We ran HSEsol on BaMgAg (space group I4/mmm, no. 139) and found that its calculated VBM–CBM gap is 0.00 eV.
When Sn6SiO8 (space group F-43m) (+2.25% shear strain between [110] and [001]) is calculated with DD-r2SCANH+SOC, the calculated VBM–CBM gap is 2.98 eV.